Simulation summary

Crystal & Symmetry & Functional & Largest spin moment on one atom [μB] \\
\hline
tetragonal Eu$_3$Pt$_4$Ge$_{16}$ & No. 139 & PBE+U & 6.750 \\